Simulation summary

Ruddlesden–Popper Sr3Ti2O7 (space group I4/mmm), Si-on-Ti substitution (Si_Ti), sublattice concentration 1/8
functional: r2SCAN
ΔE_sub: 2.00 eV

monoclinic SrBi2O4 (space group C2/m), Ca-on-Sr substitution (Ca_Sr), sublattice concentration 1/4
functional: DSH
calculated maximum bandgap in the neighbourhood of the Fermi energy: 4.539 eV
calculated energy gap between occupied and unoccupied states: 4.539 eV